Computed values

r²SCAN+rVV10 run on α-cristobalite SiO2(101) with 4.9 single silanols per nm², band of the antisymmetric N-C stretch of CH3 bonded to N (mixed with the rock of CH3 bonded to N; skeletal bend at Si bonded to C, two N and O; the lower in wavenumber of 2 such; one mode per cell) at the reacting site after the step O-H* + SiMe2(NMe2)2 → O-SiMe(NMe2)2* + CH4, 1.6 nm² cell (remark: the product may have lower forms) finished: ⟨d⟩ of the stretching bonds = 1.467 Å, bond-parallel Cartesian force constant k∥ between the two bonded atoms = 19.0 eV/Å², fraction of the band's vibrational character from the assigned motion = 38 %